Relaxed structures from a DFT study of a Ge dangling bond (backed by two Si and one Ge) near the interface of SiO2 on relaxed Si0.75Ge0.25(001)

They can include metastable forms and reference structures, such as a clean host or a free molecule. Learned potentials proposed many of the starting structures, and made any amorphous part.

A reaction's end (Ge24H4O72Si112), relaxed in HSE06:
212
Lattice="10.9898 0 0 0 10.9898 0 0.0872 0.6446 30.3031" pbc="T T T"
H 2.72 8.341 0.052
O 10.607 5.277 0.161
O 10.909 0.359 0.336
O 5.289 9.117 0.441
O 3.514 10.942 0.408
Ge 6.602 1.203 0.551
Ge 1.714 7.316 0.56
Si 4.686 4.715 0.728
Si 0.952 1.528 0.83
Si 6.567 6.263 0.753
Si 9.86 10.184 0.812
Si 9.494 4.371 0.916
Si 5.766 8.232 1.74
Si 2.732 0.403 1.809
Si 5.588 2.906 1.945
Si 2.868 5.703 1.906
Si 0.105 8.494 1.947
Si 8.198 0.209 2.064
Si 10.829 2.969 2.19
Si 8.2 5.661 2.287
Si 4.203 7.11 3.244
Si 1.536 9.83 3.246
Si 4.14 1.615 3.274
Si 1.443 4.335 3.277
Si 9.681 7.151 3.339
Si 6.938 9.668 3.285
Si 9.524 1.558 3.486
Si 6.918 4.152 3.48
Ge 5.498 0.118 4.608
Si 2.856 8.465 4.649
Ge 0.062 0.144 4.671
Si 2.797 2.972 4.667
Ge 0.049 5.697 4.678
Ge 5.496 5.651 4.686
Si 8.332 8.457 4.735
Si 8.273 2.909 4.891
Ge 6.866 1.488 6.138
Ge 1.435 1.585 6.075
Si 4.124 4.301 6.105
Si 9.678 4.32 6.13
Ge 6.941 7.045 6.083
Ge 1.457 7.101 6.069
Si 4.157 9.791 6.084
Si 9.678 9.793 6.12
Si 5.535 8.442 7.442
Si 2.81 0.175 7.453
Si 0.05 2.949 7.47
Si 5.496 2.929 7.469
Si 2.791 5.681 7.465
Si 8.307 5.67 7.484
Si 0.049 8.438 7.479
Si 8.311 11.143 7.487
Si 4.139 1.568 8.824
Si 9.662 1.573 8.811
Si 1.432 4.297 8.812
Si 6.929 4.272 8.804
Si 4.159 7.075 8.793
Si 9.649 7.069 8.823
Si 1.447 9.792 8.819
Si 6.926 9.777 8.808
Si 8.315 2.936 10.175
Si 2.805 2.954 10.178
Ge 11.007 5.645 10.184
Ge 5.52 5.663 10.161
Si 2.82 8.433 10.184
Si 8.28 8.439 10.173
Ge 0.051 11.17 10.196
Ge 5.542 11.167 10.186
Si 9.63 9.781 11.547
Ge 1.455 1.604 11.614
Ge 6.952 1.589 11.606
Si 4.148 4.296 11.569
Si 9.641 4.27 11.594
Ge 1.439 7.031 11.577
Ge 6.911 7.066 11.581
Si 4.172 9.784 11.575
Si 5.55 3.01 12.946
Si 8.281 5.652 12.93
Si 10.972 8.399 12.879
Si 2.862 11.177 12.942
Si 0.043 2.972 12.998
Si 2.788 5.61 12.974
Si 5.501 8.424 12.971
Si 8.334 11.154 12.957
Si 1.379 9.781 14.127
Si 4.256 1.599 14.283
Si 9.658 1.595 14.314
Si 6.877 4.402 14.345
Si 4.079 7.049 14.3
Si 9.654 6.986 14.269
Si 6.972 9.743 14.272
Si 1.441 4.275 14.416
Si 8.288 3.015 15.615
Si 2.639 8.419 15.552
Si 8.339 8.378 15.629
Ge 0.082 11.144 15.612
Ge 5.683 11.178 15.64
Si 2.826 2.83 15.723
Ge 0.059 5.728 15.792
Ge 5.47 5.81 15.774
Ge 3.75 10.151 16.683
Si 2.016 0.828 16.82
Si 10.118 9.348 16.826
Si 7.111 1.585 16.997
Si 0.87 7.702 16.957
Si 4.198 4.234 17.058
Si 6.897 7.247 17.122
Ge 9.755 4.131 17.158
H 10.765 3.066 17.607
O 8.338 0.974 17.926
O 7.549 6.116 18.082
H 3.942 9.749 18.136
Si 5.457 2.626 18.248
O 3.274 5.064 18.174
O 6.32 8.382 18.171
O 9.725 9.778 18.373
O 1.84 0.689 18.482
O 4.334 1.495 18.647
O 1.087 7.588 18.607
Si 8.73 5.4 18.913
Si 8.832 10.934 19.064
O 0.869 5.105 19.298
Si 2.901 1.508 19.394
O 2.244 2.96 19.383
Si 2.364 4.534 19.405
O 9.748 6.556 19.444
Si 6.458 9.048 19.64
O 6.047 3.145 19.662
Si 0.358 6.596 19.656
O 7.481 10.288 19.673
O 9.712 0.696 20.212
O 8.053 4.711 20.221
O 5.005 9.574 20.156
Si 6.605 4.197 20.729
O 2.966 4.927 20.839
O 6.981 7.977 20.751
O 3.157 1.061 20.912
O 5.53 5.395 20.856
O 3.796 7.382 20.888
O 0.744 6.907 21.186
Si 4.106 5.889 21.412
Si 4.199 8.865 21.377
Si 10.283 11.319 21.686
O 2.885 9.667 21.834
O 0.88 0.505 21.924
O 9.982 9.752 21.889
O 6.767 3.429 22.128
Si 2.459 11.213 22.095
Si 6.736 8.034 22.355
O 5.271 8.7 22.6
Si 0.433 6.651 22.746
O 9.498 1.175 22.809
O 6.85 6.548 22.947
O 4.028 5.843 23.019
O 10.923 5.165 23.144
O 10.126 7.51 23.125
O 7.835 8.929 23.102
Si 9.439 8.942 23.161
O 3 0.618 23.562
Si 6.37 3.08 23.648
O 1.749 6.996 23.629
O 5.027 2.212 23.744
Si 9.092 1.852 24.215
Si 3.092 6.328 24.247
O 7.524 2.156 24.26
O 9.92 3.201 24.39
Si 10.036 4.789 24.45
Si 7.039 5.873 24.404
O 6.222 4.476 24.461
O 8.597 5.512 24.549
Si 3.949 1.394 24.619
O 9.844 9.554 24.561
O 2.769 5.043 25.151
O 3.888 7.399 25.156
O 3.047 2.463 25.413
O 9.398 0.929 25.494
O 6.479 6.932 25.503
O 4.643 11.426 25.737
O 10.816 5.199 25.795
Si 10.055 10.496 25.811
O 0.661 10.63 26.013
Si 3.153 3.871 26.177
Si 5.122 7.519 26.204
O 5.219 9.061 26.684
O 4.593 4.08 26.875
Si 4.486 10.464 27.045
O 9.389 9.847 27.135
O 2.904 10.249 27.3
O 2.147 3.869 27.411
Si 10.561 5.121 27.378
Si 1.426 10.843 27.418
O 4.867 6.611 27.516
O 9.069 5.639 27.738
O 1.345 1.412 27.763
O 10.703 3.595 27.946
Si 5.131 5.09 28.013
O 6.694 4.713 28.149
O 0.657 6.123 28.058
Si 1.165 2.926 28.246
O 0.617 10.009 28.541
O 5.055 11.081 28.451
Si 10.049 9.533 28.573
Si 7.941 5.429 28.869
O 10.087 7.981 28.959
Si 0.298 6.971 29.393
O 4.427 4.94 29.463
O 7.375 6.808 29.545
H 7.405 2.385 29.625
O 9.239 10.313 29.726
O 1.536 2.992 29.809
O 8.556 4.479 30.045
Si 5.066 11.213 30.091

A reaction's end (Ge24H4O72Si112), relaxed in HSE06:
212
Lattice="10.9898 0 0 0 10.9898 0 0.0872 0.6446 30.3031" pbc="T T T"
H 2.718 8.34 0.051
O 10.599 5.283 0.153
O 10.91 0.364 0.333
O 5.288 9.119 0.439
O 3.513 10.944 0.406
Ge 6.602 1.205 0.553
Ge 1.709 7.315 0.557
Si 4.685 4.714 0.728
Si 0.952 1.533 0.832
Si 6.565 6.263 0.751
Si 9.861 10.188 0.805
Si 9.492 4.374 0.912
Si 5.764 8.233 1.738
Si 2.731 0.404 1.808
Si 5.587 2.906 1.948
Si 2.865 5.703 1.905
Si 0.103 8.495 1.943
Si 8.198 0.209 2.062
Si 10.826 2.973 2.189
Si 8.198 5.661 2.286
Si 4.202 7.109 3.242
Si 1.534 9.829 3.244
Si 4.14 1.613 3.276
Si 1.442 4.335 3.278
Si 9.68 7.151 3.338
Si 6.937 9.667 3.283
Si 9.524 1.559 3.485
Si 6.918 4.153 3.481
Ge 5.497 0.115 4.609
Si 2.855 8.463 4.648
Ge 0.061 0.144 4.669
Si 2.796 2.97 4.668
Ge 0.047 5.695 4.679
Ge 5.494 5.65 4.686
Si 8.33 8.455 4.734
Si 8.274 2.91 4.891
Ge 6.868 1.487 6.134
Ge 1.434 1.582 6.076
Si 4.124 4.298 6.105
Si 9.679 4.319 6.135
Ge 6.939 7.043 6.084
Ge 1.456 7.098 6.068
Si 4.155 9.786 6.086
Si 9.677 9.792 6.118
Si 5.533 8.436 7.446
Si 2.807 0.171 7.456
Si 0.051 2.945 7.475
Si 5.498 2.925 7.465
Si 2.789 5.678 7.463
Si 8.305 5.669 7.487
Si 0.048 8.436 7.476
Si 8.311 11.143 7.485
Si 4.142 1.565 8.82
Si 9.662 1.567 8.815
Si 1.436 4.294 8.816
Si 6.928 4.266 8.804
Si 4.154 7.066 8.798
Si 9.648 7.072 8.824
Si 1.443 9.786 8.822
Si 6.925 9.778 8.804
Si 8.315 2.933 10.178
Si 2.817 2.951 10.178
Ge 5.513 5.646 10.164
Ge 11.007 5.644 10.181
Si 2.814 8.426 10.187
Si 8.28 8.449 10.171
Ge 0.046 11.16 10.204
Ge 5.54 11.164 10.185
Ge 1.468 1.595 11.604
Ge 6.949 1.585 11.608
Si 4.154 4.28 11.592
Si 9.643 4.27 11.592
Ge 1.436 7.025 11.583
Ge 6.907 7.066 11.559
Si 4.169 9.78 11.573
Si 9.621 9.781 11.567
Si 8.282 5.671 12.909
Si 10.962 8.383 12.89
Si 2.863 11.168 12.948
Si 0.072 2.975 12.977
Si 5.567 2.994 12.976
Si 2.78 5.596 12.982
Si 5.497 8.41 12.957
Si 8.327 11.171 12.978
Si 1.368 9.775 14.125
Si 4.251 1.587 14.312
Si 9.678 1.63 14.306
Si 6.9 4.426 14.344
Si 4.074 7.039 14.295
Si 9.658 6.958 14.286
Si 6.973 9.714 14.267
Si 1.424 4.277 14.432
Si 2.583 8.364 15.539
Si 8.555 3.288 15.607
Si 8.326 8.348 15.627
Ge 5.587 11.043 15.645
Ge 0.066 11.143 15.609
Si 2.802 2.816 15.737
H 7.422 2.089 15.811
Ge 5.469 5.809 15.772
Ge 10.937 5.6 15.85
Ge 3.65 10.084 16.718
Si 1.978 0.826 16.843
Si 10.109 9.323 16.803
Si 0.811 7.628 16.932
Si 4.175 4.243 17.048
Si 6.954 1.377 17.104
Si 6.91 7.203 17.137
Ge 10.058 3.785 17.448
O 8.32 0.937 17.881
O 7.566 6.048 18.052
O 3.273 5.072 18.18
O 6.332 8.334 18.193
H 3.901 9.693 18.164
Si 5.419 2.659 18.274
O 9.736 9.768 18.356
O 1.822 0.695 18.507
O 1.067 7.58 18.582
O 4.32 1.505 18.665
Si 8.773 5.33 18.869
Si 8.842 10.912 19.048
O 0.876 5.116 19.332
Si 2.883 1.517 19.412
O 2.247 2.974 19.398
Si 2.368 4.548 19.42
O 9.735 6.548 19.422
Si 6.467 9.028 19.648
O 7.477 10.285 19.64
O 6.059 3.16 19.662
Si 0.336 6.607 19.651
O 9.705 0.694 20.19
O 8.067 4.719 20.223
O 5.017 9.57 20.158
Si 6.625 4.218 20.73
O 7.004 7.994 20.78
O 3.146 1.072 20.927
O 2.981 4.933 20.85
O 5.542 5.409 20.855
O 3.803 7.389 20.899
O 0.729 6.941 21.179
Si 4.12 5.896 21.421
Si 4.206 8.872 21.384
Si 10.27 11.317 21.673
O 2.889 9.673 21.836
O 0.867 0.487 21.922
O 9.944 9.753 21.869
O 6.761 3.437 22.127
Si 2.449 11.213 22.103
Si 6.739 8.045 22.38
O 5.274 8.716 22.61
Si 0.434 6.667 22.739
O 9.486 1.18 22.789
O 4.04 5.85 23.028
O 6.84 6.554 22.961
O 10.924 5.18 23.137
O 10.13 7.523 23.136
O 7.833 8.932 23.146
Si 9.439 8.952 23.164
O 2.985 0.622 23.571
Si 6.365 3.082 23.644
O 1.756 7.003 23.618
O 5.018 2.216 23.742
Si 9.086 1.859 24.198
Si 3.093 6.335 24.248
O 7.516 2.15 24.252
O 9.91 3.211 24.361
Si 10.034 4.798 24.44
Si 7.037 5.874 24.413
O 6.226 4.473 24.467
O 9.883 9.588 24.541
Si 3.942 1.4 24.621
O 8.597 5.523 24.552
O 2.763 5.05 25.149
O 3.885 7.405 25.162
O 3.043 2.47 25.417
O 9.405 0.948 25.482
O 6.474 6.928 25.516
O 4.64 11.431 25.737
O 10.815 5.19 25.791
Si 10.07 10.519 25.803
O 0.673 10.66 26.016
Si 3.15 3.88 26.177
Si 5.118 7.523 26.211
O 5.223 9.066 26.686
O 4.592 4.09 26.871
Si 4.489 10.469 27.046
O 9.4 9.86 27.121
O 2.909 10.249 27.306
O 2.149 3.88 27.416
Si 10.56 5.118 27.374
Si 1.435 10.854 27.424
O 4.859 6.618 27.526
O 9.068 5.636 27.735
O 1.365 1.42 27.781
O 10.706 3.594 27.947
Si 5.128 5.095 28.014
O 6.691 4.718 28.147
O 0.654 6.125 28.052
Si 1.171 2.935 28.254
O 0.619 10.015 28.539
O 5.059 11.087 28.45
Si 10.052 9.541 28.562
Si 7.94 5.43 28.867
O 10.085 7.988 28.946
Si 0.293 6.975 29.385
O 4.426 4.937 29.464
O 7.376 6.809 29.545
H 7.404 2.387 29.625
O 9.241 10.32 29.716
O 1.536 3.006 29.817
O 8.553 4.479 30.043
Si 5.066 11.216 30.091
